| Formula | Symmetry | Method | Calculated band gap [eV] |
|---|---|---|---|
| AgHgF4 | I4/mcm | hybrid DFT (HSE06) | 2.95 |